| crystal | symmetry | functional | calculated offset of the absorption onset above the band gap [eV] | direct absorption edge (α = 10 μm⁻¹) [eV] | 589 nm absorption coefficient due to k-conserving transitions [per μm] | ideal PCE at 0.5 μm absorber thickness (direct transitions only) [%] |
|---|---|---|---|---|---|---|
| Mn2PtBr8 | C2/m | r2SCAN+U+rVV10 shifted to the HSE06 gap | 0.06 | 2.46 | 0.00 | 14.5 |